[AM05] Ca2F3N3Ru2 in Fmm2, No. 42 (remark: doubtful: it includes the strain energy of another functional's geometry): enthalpy of formation = -1.20 eV/atom
[PBE] titanium vanadium carbide (TiVC2) in P4/mmm, No. 123: enthalpy of formation = -0.69 eV/atom
[PBE] MnRu3 intermetallic in P4/mmm, No. 123 (remark: doubtful): enthalpy of formation = 0.11 eV/atom
[PBEsol] VNiI2F in C2/m: enthalpy of formation = -0.68 eV/atom
[PBE+rVV10L] NbAg intermetallic in R-3m, No. 166: enthalpy of formation = 0.28 eV/atom
[LDA] BGaSb2 in P3m1, No. 156: enthalpy of formation = 0.31 eV/atom
[r²SCAN] SnSiC2 in P3m1: enthalpy of formation = 0.94 eV/atom
[PET-OMAD-S (machine-learned potential)] ordered Al0.5Sc0.5N in C2/m, No. 12: enthalpy of formation = -1.63 eV/atom
[SCAN] ruthenium niobium oxide (RuNbO4) in Cmmm, No. 65 (remark: doubtful: it includes the strain energy of another functional's geometry): enthalpy of formation = -2.00 eV/atom
[LDA] ordered WS1.5Te0.5 in P-6m2, No. 187, 15% unlike-species pairs, P3m1 ordering: enthalpy of formation = -0.73 eV/atom
[PBE] B1 rubidium chloride: enthalpy of formation = -2.03 eV/atom [experiment: formation enthalpy -435.4 kJ/mol, or -2.256 eV/atom (298 K)]
[PBE] dicobalt silicide (Co2Si) in P63/mmc, No. 194: enthalpy of formation = -0.38 eV/atom [experiment: Co2Si (Pnma): formation enthalpy -115 kJ/mol (298 K)]